DFT results

Ta4Nb2Mo in P-1 was studied in r2SCAN, where its colour CIELAB (L*) equals 77, its colour CIELAB (a*) equals 1, its colour CIELAB (b*) equals 1 and its colour CIELAB (C*) equals 1.
Sn4ZnAu3Sr2 in P-4m2 was studied in r2SCAN, where its colour CIELAB (L*) equals 77, its colour CIELAB (a*) equals -1, its colour CIELAB (b*) equals 2 and its colour CIELAB (C*) equals 2.
Ru2Ta2Y in I4/mmm was studied in r2SCAN, where its colour CIELAB (L*) equals 74, its colour CIELAB (a*) equals 1, its colour CIELAB (b*) equals 0.00 and its colour CIELAB (C*) equals 1.
ZrTiPd14 in P4/mmm was studied in r2SCAN, where its colour CIELAB (L*) equals 83, its colour CIELAB (a*) equals 0.00, its colour CIELAB (b*) equals 2 and its colour CIELAB (C*) equals 2.
PtNi2Y6 in Immm was studied in r2SCAN, where its colour CIELAB (L*) equals 80, its colour CIELAB (a*) equals -1, its colour CIELAB (b*) equals 4 and its colour CIELAB (C*) equals 4.
Ga2Zr in Cmmm was studied in r2SCAN, where its colour CIELAB (L*) equals 78, its colour CIELAB (a*) equals 1, its colour CIELAB (b*) equals -1 and its colour CIELAB (C*) equals 2.
Within r2SCAN, GaZn2 in Fd-3m is found to have a colour CIELAB (L*) of 96, a colour CIELAB (a*) of 0.00, a colour CIELAB (b*) of 1 and a colour CIELAB (C*) of 1.
CuRu4Ti5 in P4/mmm was studied in r2SCAN, where its colour CIELAB (L*) equals 80, its colour CIELAB (a*) equals 2, its colour CIELAB (b*) equals -2 and its colour CIELAB (C*) equals 3.
Within r2SCAN, Cu5Au6Ge in Cmmm is found to have a colour CIELAB (L*) of 84, a colour CIELAB (a*) of 3, a colour CIELAB (b*) of 8 and a colour CIELAB (C*) of 8.
IrLaSiN in P4/nmm was studied in r2SCAN, where its colour CIELAB (L*) equals 62, its colour CIELAB (a*) equals 2, its colour CIELAB (b*) equals -7 and its colour CIELAB (C*) equals 7.
Sc6Te3Se2S in C2/m was studied in r2SCAN, where its colour CIELAB (L*) equals 62, its colour CIELAB (a*) equals 10, its colour CIELAB (b*) equals 7 and its colour CIELAB (C*) equals 12.
AlPtSc2 in P4/mmm was studied in r2SCAN, where its colour CIELAB (L*) equals 77, its colour CIELAB (a*) equals 0.00, its colour CIELAB (b*) equals 5 and its colour CIELAB (C*) equals 5.
TiSbSe4 in C2/m was studied in r²SCAN+rVV10, where its colour CIELAB (L*) equals 63, its colour CIELAB (a*) equals 3, its colour CIELAB (b*) equals 1 and its colour CIELAB (C*) equals 3.
Within r2SCAN, Ti2Pd8Zn in C2/m is found to have a colour CIELAB (L*) of 81, a colour CIELAB (a*) of 1, a colour CIELAB (b*) of -2 and a colour CIELAB (C*) of 2.
AlCuPdZr in F-43m was studied in r2SCAN, where its colour CIELAB (L*) equals 71, its colour CIELAB (a*) equals 3, its colour CIELAB (b*) equals 3 and its colour CIELAB (C*) equals 4.
Mg2Cu3P in P63/mmc was studied in r2SCAN, where its colour CIELAB (L*) equals 78, its colour CIELAB (a*) equals -5, its colour CIELAB (b*) equals 0.00 and its colour CIELAB (C*) equals 5.
Ru3V2Nb in P4/mmm was studied in r2SCAN, where its colour CIELAB (L*) equals 83, its colour CIELAB (a*) equals 1, its colour CIELAB (b*) equals -2 and its colour CIELAB (C*) equals 2.
SrNiPdAs2 in I-4m2 was studied in r2SCAN, where its colour CIELAB (L*) equals 75, its colour CIELAB (a*) equals -3, its colour CIELAB (b*) equals 10 and its colour CIELAB (C*) equals 11.
Within r2SCAN, V8Rh in I4/mmm is found to have a colour CIELAB (L*) of 81, a colour CIELAB (a*) of 3, a colour CIELAB (b*) of 4 and a colour CIELAB (C*) of 5.
Within r2SCAN, CoNbB4 in P6/mmm is found to have a colour CIELAB (L*) of 77, a colour CIELAB (a*) of 3, a colour CIELAB (b*) of -2 and a colour CIELAB (C*) of 4.
Ga8Rh3Yb3 in Immm was studied in r2SCAN, where its colour CIELAB (L*) equals 77, its colour CIELAB (a*) equals 2, its colour CIELAB (b*) equals 3 and its colour CIELAB (C*) equals 3.
Within r2SCAN, Ga11ZnZrHf3 in P4mm is found to have a colour CIELAB (L*) of 82, a colour CIELAB (a*) of -1, a colour CIELAB (b*) of -1 and a colour CIELAB (C*) of 1.
Fe5Pt in P4/mmm was studied in r2SCAN, where its colour CIELAB (L*) equals 81, its colour CIELAB (a*) equals 2, its colour CIELAB (b*) equals 5 and its colour CIELAB (C*) equals 6.
Within r2SCAN, AgPt5Mg6 in P2/m is found to have a colour CIELAB (L*) of 84, a colour CIELAB (a*) of 2, a colour CIELAB (b*) of 1 and a colour CIELAB (C*) of 2.